DFT results

- Nb2WS4Se2 in P3m1, no. 156: MACE-MPA-0 (machine-learned potential) (remark: doubtful: it includes the strain energy of another functional's geometry) formation energy -0.86 eV/atom
- Sc5Pt4Zn in P4/mmm: DFT (PBEsol) formation energy -1.05 eV/atom
- In4BiAs2Sb in C2: DFT (PBEsol) formation energy -0.07 eV/atom
- ZrPr2O2 in I4/mmm, no. 139: MACE-MPA-0 (machine-learned potential) formation energy -1.83 eV/atom
- Cd2GeO4 (cadmium orthogermanate) in I4/mmm, no. 139: LAK (remark: doubtful: it includes the strain energy of another functional's geometry) formation energy -1.45 eV/atom
- Hg4ZnMgSe6 in Cm, no. 8: r2SCAN meta-GGA formation energy -0.53 eV/atom
- L12 Pd3La in Pm-3m, no. 221: HSE06 hybrid DFT formation energy -1.01 eV/atom
- HgZn3Se4 in Fmm2, no. 42, Aem2 order: DFT (PBEsol) formation energy -0.54 eV/atom
- Sn2FeZr4Hf2 in Amm2, no. 38: r2SCAN meta-GGA formation energy -0.33 eV/atom
- GePb2C2Sn in I-4m2, no. 119: r2SCAN meta-GGA formation energy 0.96 eV/atom
- Pt2SnSSe5 in P3m1, no. 156: rev-vdW-DF2 formation energy -0.36 eV/atom
- Pd2Ni2GeTa in P4mm, no. 99: r2SCAN meta-GGA formation energy -0.19 eV/atom
- Pb8Si7C in R3m, no. 160: PET-OMat-S (machine-learned potential) formation energy 0.59 eV/atom
- ZnPt4Zr2Mg in R-3m, no. 166, R-3m order with 50% unlike pairs: HSE06 hybrid DFT (remark: doubtful: it includes the strain energy of another functional's geometry) formation energy -1.00 eV/atom
- Ti5Ge in P-62m, no. 189: MACE-MPA-0 (machine-learned potential) formation energy -0.23 eV/atom
- Al3PO7 in R3m, no. 160: MACE-MPA-0 (machine-learned potential) formation energy -2.95 eV/atom